Calculated properties

CaNb2O6 in Pnma, (110) surface by DFT-r2SCAN → E_surf 1.06 J/m2
(121) Be2SiTe4 surface in I-4 by r²SCAN+rVV10 → E_surf 0.64 J/m2
Be2Ga3BO8 in R3, (0001) surface by DFT-r2SCAN → E_surf 1.37 J/m2
Ag2BeSiTe4 in I-42m, (110) surface by DFT-r2SCAN (remark: may be polar) → E_surf 0.33 J/m2
(0001) Sc2Tc3Ru surface in P6_3/mmc by DFT-r2SCAN → E_surf 2.36 J/m2
(110) ordered Cs2Ga0.5Al0.5Bi2 surface in P2_1/m by DFT-r2SCAN → E_surf 0.16 J/m2
(10-11) Mg2Pd surface in P6_222 by DFT-r2SCAN → E_surf 0.92 J/m2
(10-12) CrHfSbO6 surface in P-31c by r²SCAN+U → E_surf 1.43 J/m2
(11-2) AlCr(BO3)2 surface in C2/m by DFT-r2SCAN → E_surf 1.25 J/m2
(001) CaSnTe2 surface in P4/mmm by r²SCAN+rVV10 → E_surf 0.41 J/m2
ReIr in P-6m2, (10-11) surface by DFT-r2SCAN → E_surf 3.45 J/m2
(001) Mg2Si5N8 surface in Cc by DFT-r2SCAN (remark: may be polar) → E_surf 2.51 J/m2